Simulation summary

compound  space group  method  result
Pt5Cu3  R-3m, No. 166  DFT-PBEsol  elastic constant C33 385.7 GPa; elastic constant C44 67.93 GPa; Poisson's ratio (Hill average) 0.339
SrCu2SiS4  I-42m, No. 121  DFT-PBEsol  elastic constant C33 56.03 GPa; elastic constant C44 25.99 GPa; Poisson's ratio (Hill average) 0.351; longitudinal speed of sound in a polycrystal 4.857 km/s; transverse speed of sound in a polycrystal 2.325 km/s; elastic Debye temperature 290.9 K